Simulation summary

## TaRhCo₄ in F-43m
PET-OMat-S (machine-learned potential) results
bulk modulus B_0: 205 GPa

## AgAuSe₂ in C2/m
DFT-PBEsol results
remark: without LO-TO splitting
highest-frequency Γ mode without LO–TO splitting: 212 cm-1

## Ti3NiN in Cmcm, on the lattice of Zr3NiN
DFT-HSE06 results
lowest optical phonon frequency at Γ (imaginary shown as negative): 73.86 cm-1

## AgGaGeSe₄ in I-4, +2.4% [100] uniaxial strain
DFT-r2SCAN results
strain energy: 1.477 meV atom⁻¹
uniaxial stress (tension positive): 0.778 GPa